DFT (PBEsol) predicts that a (10-10)-cut slab of YNi2Ge (approximately 10 Å thick, indexed in the ordered unit cell, with Co on the outermost Ni sites) has a vacuum work function of 3.60 eV.
r2SCAN meta-GGA predicts that the tetragonal LaFeSn3 (100) surface (#107) (7.0 Å slab) has a vacuum work function of 3.84 eV.